Task: estimate the HSE06 result for a (001) slab of Ti8Nb in I4/mmm (6.0 Å film).
Answer: density of electronic states g(E) within roughly 0.2 eV on either side of the Fermi level 1.198 states/eV per atom

Task: estimate the BEEF-vdW result for the (100) surface of LaCuZnGa2 in I-4m2 (8.5 Å film).
Answer: density of electronic states g(E) within roughly 0.2 eV on either side of the Fermi level 0.699 states/eV per atom

Task: estimate the PBEsol result for Ta3Nb3Pt2 in R32.
Answer: density of electronic states g(E) within roughly 0.2 eV on either side of the Fermi level 1.183 states/eV per atom, G_Hill 97.39 GPa, modulus of elasticity (Hill average) 256.4 GPa, elastic stiffness constant C11 356.0 GPa, elastic stiffness constant C12 157.6 GPa and elastic stiffness constant C13 184.5 GPa

Q: What does PBEsol give for Fe4Pd5 in I4/mmm?
A: The density of electronic states g(E) within roughly 0.2 eV on either side of the Fermi level is 1.027 states/eV per atom, the spin polarization around the Fermi energy is -62.29 % and the largest on-site spin moment is 2.937 μB.

Q: What does r²SCAN give for a (11-20) slab of Sc2N in R-3m (6.4 Å film)?
A: The density of electronic states g(E) within roughly 0.2 eV on either side of the Fermi level is 1.074 states/eV per atom.

Task: estimate the HSE06 result for a (110) slab of Hf5MoRu4 in P4/mmm (6.8 Å film) (remark: doubtful).
Answer: density of electronic states g(E) within roughly 0.2 eV on either side of the Fermi level 0.584 states/eV per atom

Q: What does HSE06 give for the (111) surface of TiRh3 in Pm-3m (6.6 Å film)?
A: The density of electronic states g(E) within roughly 0.2 eV on either side of the Fermi level is 0.637 states/eV per atom.

Q: What does PBEsol give for a (001) slab of Mg3RhGa2 in Immm (7.7 Å film)?
A: The density of electronic states g(E) within roughly 0.2 eV on either side of the Fermi level is 0.478 states/eV per atom.

Task: estimate the HSEsol+SOC result for a (0001) slab of indium(I) selenide in P6_3/mmc (22.5 Å film).
Answer: density of electronic states g(E) within roughly 0.2 eV on either side of the Fermi level 0.218 states/eV per atom

Q: What does HSE06 give for a (100) slab of Fe2CoPt in I-4m2 (5.4 Å film) (remark: doubtful: the cells may be in different spin or electronic states, so their differences needn't come from the stated change)?
A: The density of electronic states g(E) within roughly 0.2 eV on either side of the Fermi level is 0.308 states/eV per atom, the spin polarization around the Fermi energy is -19.61 % and the largest on-site spin moment is 3.384 μB.

Task: estimate the r²SCAN result for a (010) slab of TiCoAl in Cmcm (10.4 Å film).
Answer: density of electronic states g(E) within roughly 0.2 eV on either side of the Fermi level 0.817 states/eV per atom

Q: What does r2SCAN+SOC give for a (100) slab of PdZrSb2 in P4/nmm (8.5 Å film)?
A: The density of electronic states g(E) within roughly 0.2 eV on either side of the Fermi level is 0.652 states/eV per atom.

Task: estimate the PBEsol result for the (110) surface of FeCoNi in P4/mmm (3.5 Å film).
Answer: density of electronic states g(E) within roughly 0.2 eV on either side of the Fermi level 1.225 states/eV per atom, spin polarization around the Fermi energy -69.19 % and largest on-site spin moment 2.841 μB

Q: What does PBEsol give for a (11-20) slab of ZrTiAs2 in P-3m1 (9.2 Å film)?
A: The density of electronic states g(E) within roughly 0.2 eV on either side of the Fermi level is 0.673 states/eV per atom.

Q: What does PBEsol give for the (11-20) surface of LaRhP in P63/mmc (8.2 Å film)?
A: The density of electronic states g(E) within roughly 0.2 eV on either side of the Fermi level is 0.897 states/eV per atom.

Task: estimate the PBEsol result for a (11-20) slab of BaPtZn in P-6m2 (17.5 Å film).
Answer: density of electronic states g(E) within roughly 0.2 eV on either side of the Fermi level 0.385 states/eV per atom

Q: What does r²SCAN give for a (110)-oriented film of ScAuAg (about 7 Å thick)?
A: The density of electronic states g(E) within roughly 0.2 eV on either side of the Fermi level is 0.648 states/eV per atom.

Task: estimate the HISS result for a (11-20) slab of YScAu2Ga2 in P-3m1 (6.6 Å film).
Answer: density of electronic states g(E) within roughly 0.2 eV on either side of the Fermi level 0.555 states/eV per atom

Q: What does PBEsol give for a (100) film of Sc2Ni2In (about 7 Å thick (on the ordered crystal's own axes), with Cu for the outermost Ni)?
A: The density of electronic states g(E) within roughly 0.2 eV on either side of the Fermi level is 0.765 states/eV per atom.

Q: What does PBEsol give for a (11-20) slab of SrCoNi2 in R-3m (6.0 Å film)?
A: The density of electronic states g(E) within roughly 0.2 eV on either side of the Fermi level is 1.282 states/eV per atom, the spin polarization around the Fermi energy is -63.45 % and the largest on-site spin moment is 1.747 μB.

Q: What does rVV10 give for a 2D sheet of Hf2Zr2S5Te3 in Pm (1 layer)?
A: The density of electronic states g(E) within roughly 0.2 eV on either side of the Fermi level is 0.107 states/eV per atom.

Q: What does vdW-DF-C09 give for a (101) slab of La5In3 in I4/mcm (11.0 Å film)?
A: The density of electronic states g(E) within roughly 0.2 eV on either side of the Fermi level is 1.265 states/eV per atom.

Task: estimate the r2SCAN+D3(BJ) result for a (010) slab of Sr2CaAu in Pnma (10.3 Å film).
Answer: density of electronic states g(E) within roughly 0.2 eV on either side of the Fermi level 0.876 states/eV per atom

Q: What does r2SCAN+D3(BJ)-ATM give for a (11-20) slab of Pt3Pd2Zn4 in P-3m1 (8.5 Å film)?
A: The density of electronic states g(E) within roughly 0.2 eV on either side of the Fermi level is 0.314 states/eV per atom.